Computed values

- Ca2PtPd3Ga4 (space group C222), Si substituting for Ga (site 2 of 3), 1 in 12: r2SCAN electronic DOS in a window of about ±0.4 eV centered on the Fermi energy 0.430 states/eV per atom
- monoclinic Ga<sub>2</sub>Pt<sub>2</sub>YSr (space group C2/m), neutral v<sub>Pt</sub>, calculated in a cell of 24 atoms: PBEsol electronic DOS in a window of about ±0.4 eV centered on the Fermi energy 0.641 states/eV per atom